At the r²SCAN+rVV10 level, the band of the C-H stretch of CH3 bonded to N (the highest in wavenumber of 3 such; 3 modes per cell) at the reacting site after the step N-H* + Hf(NMe2)4 → N-Hf(NMe2)3* + HNMe2 on NH₂/H-terminated AlN(10-10) (one NH₂ on each surface Al, one H on each surface N) (in-plane cell area of 0.9 nm²) (remark: noisy force constants; the product may have lower forms) shows a Cartesian force constant of the bonded pair projected onto the bond axis of 29.6 eV/Å².